At the PET-OMat-S (machine-learned potential) level, TiIrGeSi (space group #99) shows an elastic stiffness c11 of 237.0 GPa, an elastic stiffness c12 of 108.9 GPa, an elastic stiffness c13 of 111.7 GPa, an elastic stiffness c33 of 174.7 GPa and an elastic stiffness c44 of -35.41 GPa.